| Formula | Symmetry | Case | Theory | Remark | Result | experiment |
|---|---|---|---|---|---|---|
| Ti4InAlC2 | P-6m2 | - | GGA-PBE | - | cell parameter a 3.106 Å; unit-cell edge length c 13.97 Å | - |
| NbV2Si6 (001) | C222 | film 19.4 angstroms in thickness | GGA-PBE | - | mean nearest-neighbour distance 2.507 Å; slab thickness d between the centres of the outermost atoms 17.43 Å; min. internuclear distance 2.446 Å | - |
| ordered In0.5Al0.5N (110) | I-42d | film 10.0 angstroms in thickness | GGA-PBEsol | - | mean nearest-neighbour distance 1.922 Å; slab thickness d between the centres of the outermost atoms 8.663 Å; min. internuclear distance 1.798 Å | - |
| Ba2CaPbO | P4/mmm | - | GGA-PBE | - | bulk modulus B 38 GPa | - |
| Be2Si2AsP3 | Pm | - | GGA-PBEsol | - | density of states N(E) averaged over approximately E_F ± 0.4 eV 0.086 states/eV per atom; ΔH_mix relative to BeSiP2 (R3m) and BeSiAs2 (R3m) 14.57 meV atom⁻¹ | - |
| wurtzite GaP | P63mc | (10-10) surface, 10.1 Å film | HSE06@PBE | - | E_vac − E_CBM 3.53 eV | GaP (cubic, F-43m): electron affinity = 4 eV |
| Zn3SSeTe | P3m1 | substitutional Sb on the Se site, substitution level 1/4 | GGA-PBE | doubtful: the moment doesn't fit the electron count, so bands are partly filled on this k-mesh | net magnetic moment of the simulation cell (spin only) 0.548 μB; largest atomic spin magnetic moment 0.096 μB | - |
| Ta2VC3 | Immm | - | GGA-PBEsol | doubtful: it includes the strain energy of another functional's geometry | ΔH_mix relative to TaC (Fm-3m) and VC (Fm-3m) 33.10 meV atom⁻¹ | - |
| Mo2CB | R-3m | neutral interstitial C, supercell of 28 atoms | r²SCAN | - | density of states N(E) averaged over approximately E_F ± 0.4 eV 0.480 states/eV per atom | - |
| ordered Ge1.5Si1.5N4 | Pm | substitutional Sb on the Si site (site 3 of 3), substitution level 1/6 | GGA-PBE | doubtful | net magnetic moment of the simulation cell (spin only) 0.499 μB; largest atomic spin magnetic moment 0.110 μB | - |
| ordered W0.5Mo0.5Se2 | P-6m2 | neutral antisite Mo on the W sublattice, 24-atom supercell at +0.75% (0001) epitaxial strain | PBE+D3(BJ) | - | average nearest-neighbor outward relaxation at the defect site -0.003 Å; maximum host-atom displacement 0.006 Å | - |
| Cd2AsCl (11-20) | P3m1 | film 6.7 angstroms in thickness | GGA-PBE | - | mean nearest-neighbour distance 2.585 Å; slab thickness d between the centres of the outermost atoms 5.144 Å; min. internuclear distance 2.534 Å | - |